Relaxed structures from a DFT study of one impact of a neutral 25 eV Ar atom on bare anatase TiO2(101); incident along the normal, aimed at a point 0.1 Å from the highest Ti atom, on a line that passes 1.58 Å from O at the top and 0.10 Å from Ti 0.9 Å below the top

They can include metastable forms, forms that only their symmetry keeps from distorting, and reference structures, such as a clean host or a free molecule. Many lattices were held, and may come from another functional. Learned potentials proposed many of the starting structures, and made any amorphous part.

A slab (96 O and 48 Ti atoms), relaxed in r2SCAN with the first 30 atoms held:
144
Lattice="0 10.2475 0 -11.3252 0 0 0 0 26.8" pbc="T T F"
O -7.552 1.525 2
O -3.777 1.525 2
O -0.002 1.525 2
O -9.44 6.649 2
O -5.665 6.649 2
O -1.89 6.649 2
O -9.439 3.627 2.66
O -5.664 3.627 2.66
O -1.889 3.627 2.66
O -7.552 8.751 2.66
O -3.777 8.751 2.66
O -0.002 8.751 2.66
Ti -7.551 3.12 2.878
Ti -3.776 3.12 2.878
Ti -0.001 3.12 2.878
Ti -9.439 8.243 2.878
Ti -5.664 8.243 2.878
Ti -1.889 8.243 2.878
Ti -7.552 0.345 3.408
Ti -3.777 0.345 3.408
Ti -0.002 0.345 3.408
O -7.552 5.083 3.402
O -3.777 5.083 3.402
O -0.002 5.083 3.402
Ti -9.44 5.469 3.408
Ti -5.665 5.469 3.408
Ti -1.89 5.469 3.408
O -9.439 10.207 3.402
O -5.664 10.207 3.402
O -1.889 10.207 3.402
O -7.525 2.174 4.38
O -3.803 2.173 4.379
O -0.001 2.169 4.378
O -9.465 7.297 4.379
O -5.663 7.293 4.378
O -1.863 7.297 4.38
O -9.464 4.999 5.472
O -5.664 4.994 5.471
O -1.865 4.999 5.474
O -7.528 10.123 5.474
O -3.801 10.123 5.472
O -0.001 10.117 5.471
Ti -7.546 1.631 6.34
Ti -3.782 1.631 6.339
Ti -0.002 1.627 6.334
Ti -9.444 6.755 6.338
Ti -5.664 6.75 6.334
Ti -1.883 6.755 6.34
O -9.435 2.04 6.364
O -1.893 2.041 6.363
O -5.664 2.051 6.373
O -7.556 7.164 6.363
O -3.772 7.164 6.364
O -0.001 7.175 6.372
O -7.555 3.519 7.007
O -3.773 3.519 7.006
O -0.002 3.507 6.992
Ti -9.445 3.917 7.02
Ti -5.664 3.919 7.025
Ti -1.883 3.918 7.022
O -9.436 8.643 7.006
O -5.664 8.63 6.992
O -1.892 8.643 7.008
Ti -7.546 9.041 7.022
Ti -3.783 9.041 7.02
Ti -0.001 9.043 7.024
O -7.522 0.589 7.867
O -3.805 0.589 7.865
O -0.001 0.591 7.865
O -9.467 5.713 7.865
O -5.663 5.715 7.865
O -1.86 5.713 7.867
O -9.466 3.517 9.015
O -5.663 3.517 9.021
O -1.861 3.517 9.018
O -7.523 8.641 9.018
O -3.804 8.64 9.015
O 0 8.641 9.021
Ti -7.545 0.194 9.863
Ti -3.782 0.194 9.861
Ti -0.001 0.192 9.861
O -9.435 0.593 9.891
O -5.663 0.605 9.903
O -1.892 0.593 9.89
Ti -9.445 5.318 9.861
Ti -5.664 5.315 9.861
Ti -1.882 5.318 9.863
O -7.555 5.717 9.891
O -3.772 5.716 9.892
O -0.001 5.728 9.904
O -7.554 2.07 10.521
O -3.772 2.069 10.523
O -0.001 2.058 10.516
Ti -9.444 2.479 10.545
Ti -1.883 2.48 10.548
O -9.435 7.193 10.523
O -5.664 7.181 10.515
O -1.892 7.193 10.521
Ti -7.546 7.603 10.548
Ti -3.782 7.603 10.545
Ti -5.663 2.484 10.555
Ti -0.001 7.608 10.555
O -9.465 4.258 11.401
O -5.663 4.263 11.407
O -1.862 4.258 11.404
O -7.524 9.382 11.403
O -3.802 9.382 11.401
O -0.001 9.387 11.407
O -9.47 2.03 12.522
O -5.664 2.03 12.526
O -1.857 2.03 12.525
O -7.519 7.153 12.525
O -3.808 7.153 12.522
O -0.001 7.154 12.526
O -7.554 4.271 13.44
O -3.773 4.271 13.441
O -9.436 9.395 13.441
O -1.891 9.395 13.44
Ti -9.446 3.871 13.475
Ti -5.664 3.871 13.479
Ti -1.881 3.87 13.479
O -0.001 4.282 13.455
Ti -7.544 8.994 13.478
Ti -3.784 8.994 13.475
Ti -0.001 8.995 13.479
O -5.664 9.406 13.455
Ti -9.445 1.094 14.025
Ti -5.664 1.099 14.031
Ti -1.882 1.094 14.028
Ti -7.545 6.218 14.028
Ti -3.783 6.219 14.025
Ti -0.001 6.223 14.031
O -7.554 0.589 14.265
O -3.773 0.589 14.263
O -0.001 0.574 14.28
O -9.435 5.713 14.263
O -5.664 5.698 14.28
O -1.892 5.713 14.264
O -9.469 2.705 14.888
O -5.663 2.708 14.894
O -1.857 2.704 14.892
O -7.52 7.828 14.892
O -3.806 7.828 14.888
O -0.001 7.832 14.894

A slab after an impact (96 O and 48 Ti atoms), relaxed in r2SCAN with the first 30 atoms held:
144
Lattice="0 10.2475 0 -11.3252 0 0 0 0 26.8" pbc="T T F"
O -7.552 1.525 2
O -3.777 1.525 2
O -0.002 1.525 2
O -9.44 6.649 2
O -5.665 6.649 2
O -1.89 6.649 2
O -9.439 3.627 2.66
O -5.664 3.627 2.66
O -1.889 3.627 2.66
O -7.552 8.751 2.66
O -3.777 8.751 2.66
O -0.002 8.751 2.66
Ti -7.551 3.12 2.878
Ti -3.776 3.12 2.878
Ti -0.001 3.12 2.878
Ti -9.439 8.243 2.878
Ti -5.664 8.243 2.878
Ti -1.889 8.243 2.878
Ti -7.552 0.345 3.408
Ti -3.777 0.345 3.408
Ti -0.002 0.345 3.408
O -7.552 5.083 3.402
O -3.777 5.083 3.402
O -0.002 5.083 3.402
Ti -9.44 5.469 3.408
Ti -5.665 5.469 3.408
Ti -1.89 5.469 3.408
O -9.439 10.207 3.402
O -5.664 10.207 3.402
O -1.889 10.207 3.402
O -7.522 2.171 4.38
O -3.803 2.177 4.379
O -0.001 2.165 4.38
O -9.464 7.314 4.379
O -5.66 7.308 4.378
O -1.853 7.309 4.381
O -9.466 5.032 5.456
O -5.662 5.024 5.473
O -1.859 5.025 5.476
O -11.321 10.118 5.495
O -7.523 10.128 5.49
O -3.799 10.142 5.483
Ti -7.537 1.646 6.298
Ti -3.779 1.621 6.337
Ti -0.004 1.663 6.303
Ti -5.651 6.744 6.319
Ti -9.432 6.775 6.322
Ti -1.879 6.752 6.33
O -7.543 7.198 6.345
O -9.425 2.046 6.36
O -1.888 2.04 6.386
O -5.661 2.055 6.395
O -11.313 7.191 6.398
O -3.764 7.179 6.37
O -11.322 3.523 6.945
O -7.547 3.541 6.96
O -3.766 3.559 6.963
Ti -9.42 3.928 7.009
O -5.661 8.648 7.014
O -1.88 8.658 7.026
Ti -7.518 9.025 7.049
Ti -5.646 3.922 7.073
Ti -1.885 3.924 7.062
O -9.427 8.649 7.057
Ti -11.314 9.04 7.053
Ti -3.764 9.039 7.061
O -9.361 5.749 7.845
O -11.302 0.63 7.876
O -7.538 0.619 7.87
O -3.801 0.611 7.882
O -5.673 5.741 7.869
O -1.844 5.733 7.869
O -9.481 3.589 8.944
O -1.865 3.546 9.013
O -5.64 3.554 9.008
O -3.801 8.656 9.007
O -7.482 8.707 9.094
O -0.015 8.725 9.107
Ti -7.466 0.269 9.741
Ti -0.061 0.301 9.747
Ti -5.62 5.329 9.845
Ti -1.884 5.324 9.85
Ti -9.418 5.392 9.81
Ti -3.775 0.211 9.875
O -1.871 0.594 9.944
O -3.753 5.724 9.886
O -11.297 5.792 9.919
O -7.531 5.795 9.926
O -9.416 0.6 10.043
O -5.66 0.583 9.972
O -11.312 2.165 10.425
O -7.526 2.181 10.369
O -3.765 2.09 10.503
O -5.641 7.216 10.517
O -1.873 7.22 10.514
O -9.419 7.286 10.505
Ti -9.395 2.652 10.559
Ti -11.306 7.594 10.639
Ti -3.743 7.635 10.584
Ti -5.654 2.532 10.658
Ti -1.861 2.527 10.652
Ti -7.499 7.58 10.65
O -9.359 4.309 11.32
O -5.661 4.281 11.397
O -1.847 4.284 11.395
O -3.746 9.39 11.379
O -11.095 9.595 11.535
O -7.739 9.588 11.523
Ti -9.412 0.088 12.043
O -9.368 1.872 12.439
O -5.727 2.003 12.533
O -1.821 2.005 12.536
O -3.798 7.109 12.491
O -7.5 7.195 12.544
O -0.005 7.198 12.529
O -5.626 9.281 13.329
O -3.763 4.247 13.385
O -1.913 9.261 13.36
Ti -5.651 3.814 13.543
Ti -1.877 3.822 13.541
O -7.511 4.175 13.53
O -0.018 4.195 13.482
Ti -3.778 8.907 13.512
O -9.409 9.245 13.514
Ti -9.435 3.581 13.718
Ti -7.431 8.965 13.817
Ti -0.098 8.976 13.789
Ti -11.274 6.117 13.976
Ti -7.575 6.105 13.987
Ti -3.773 6.143 13.996
Ti -5.619 1.02 14.093
Ti -1.909 1.024 14.092
O -9.425 5.69 14.203
O -1.888 5.682 14.237
O -5.646 5.663 14.252
O -3.768 0.437 14.356
O -0.256 0.4 14.54
O -7.252 0.383 14.578
O -5.495 2.659 14.914
O -2.005 2.663 14.913
O -3.806 7.752 14.896
O -7.464 7.646 15.025
O -0.036 7.662 15.006
O -9.492 2.884 15.163
